argon at the (10-12)[1-210] symmetric tilt grain boundary in hcp ruthenium, substitutional at the most compressed Ru site, one solute per 0.69 nm² by r²SCAN (remark: this method missed its lab check) -> energy of the segregated solute minus that of the solute on a substitutional site in bulk Ru -0.64 eV
antipolar Pbca phase of Hf0.5Zr0.5O2 with Sr substituted on 3.12% of the cation sites and 1.56% of the O sites vacant for charge compensation, lattice-matched to the polar phase's (111) plane under +3% biaxial strain, own minimum-energy orientation, cation disorder from a single Zr16Hf15SrO63 SQS by r²SCAN+rVV10 (remark: not checked against measurements) -> min(apc, bpc, cpc) 5.108 Å, intermediate edge length of the pseudocubic cell 5.147 Å, largest of the three pseudocubic cell lengths 5.319 Å
wurtzite ZnO (No. 186), Os_Zn center, charge +3, spin 1/2, about Cs symmetry, nucleus: Zn with 4 O at 1.95 to 2.08 Å, 3.43 Å from the atom with the most spin by PBEsol on HSE06 geometries -> ⁶⁷Zn quadrupolar coupling constant CQ 14.9 MHz, net spin within the atom's Voronoi cell 0.011 electrons
Ta at the Σ3 (112)[1-10] symmetric tilt grain boundary in fcc Ir, substituting for Ir, 5.52 solute atoms per nm² by PBEsol + SOC + Landauer transport (remark: the same calculation in r2SCAN missed its lab check on pure metals' clean boundaries; the solute hardly binds there; the solute's site lies off the boundary plane; may not be converged) -> change in specific resistance relative to the clean grain boundary 0.348 fΩ m², RA 0.949 fΩ m², mean reflection coefficient for electrons 64.4 %, specific Landauer conductance (per unit area) 0.6781 ×10¹⁵ S/m²
HF-induced Si-Cl cleavage in Si(SiH3)3-Cl (halogen-etched Si cluster model, aqueous), no explicit water beyond the model, etchant concentration 1 mol·L⁻¹, direct mechanism, no adduct formed by ωB97M-V/SMD//B3LYP-D4 (remark: this method missed its lab check) -> ΔEel(separated reactants → reactant complex) -5.9 kJ mol⁻¹, electronic energy of the transition state relative to the separated reactants, Si-F forms, Si-Cl breaks and H transfer 120.3 kJ mol⁻¹, electronic energy of the product complex relative to the isolated reactants -12.7 kJ mol⁻¹
Ti3SiC2 (No. 194), vacancy-mediated migration of hafnium, substituting for Si, as a complex with a vacant Si site by PBEsol on r²SCAN geometries (remark: not checked against measurements) -> vacancy–solute binding energy, positive for attraction -0.05 eV
cubic Sc2O3 (No. 206), Sr_Sc center, lattice site of multiplicity 8 and Wyckoff letter a, bonded to 6 O, bond lengths averaging 2.12 Å by r²SCAN with HSE06 band edges (remark: a lower state may be missing; this method missed its lab check) -> minimum stable charge state -1 e
initially bare rutile TiO2(110) surface at HBr coverage of 5.2 nm⁻², 1.15 nm² surface cell by r²SCAN+rVV10 (remark: a rebuilt layer, which a real surface needn't reach; sensitive to the slab's thickness) -> mean bond distance from surface O carrying 1 added H to its back-bonded Ti neighbors, intact bonds, after modification 1.963 Å
an extra P atom in amorphous Ru50Ti50, relaxed from the largest voids, mean over sites by PBEsol on r²SCAN geometries (remark: the same calculation in r2SCAN missed its lab check; a learned potential made the glass; the glass settled further at some sites; single hops understate the barrier to diffusion) -> smallest single-jump activation barrier 0.95 eV
bare Rh(111) surface, reaction SiCl4 → SiCl3* + Cl* (dissociative adsorption), 0.99 nm² surface cell by rev-vdW-DF2//r²SCAN+rVV10 (remark: not checked against measurements; its electronic state is in doubt; r2SCAN+rVV10's magnetism here may be an artefact) -> E_ads before reaction (negative = bound) -0.51 eV, energy change on going from the separated reactants to the product -2.24 eV, ΔE_rxn from the separated reactants to the product, at the most favourable site found -2.35 eV
the gas-phase dissociation Co(EtCp)F → Co(EtCp) + F by r²SCAN-D4//ωB97X-D3(BJ) (remark: not checked against measurements) -> BDE at 0 K 5.49 eV
dissociation step H2(a) → 2 H(a) over Mo(110) with an adlayer of 12.5 NH per nm², surface cell area 1.12 nm² by harmonic transition-state theory on optB88-vdW//rev-vdW-DF2 (remark: the same calculation in rev-vdW-DF2 missed its lab check on clean surfaces' barriers) -> base-10 logarithm of the forward reaction rate constant in s⁻¹ at 200 °C 9.7, base-10 logarithm of the forward reaction rate constant in s⁻¹ at 300 °C 9.9, base-10 logarithm of the forward reaction rate constant in s⁻¹ at 400 °C 10.0, log10 of the reverse reaction rate per site in s⁻¹ at unit coverages and 300 °C 7.0, log10 of the reactive sticking probability at 300 °C, assuming no blocking by the layer -2.3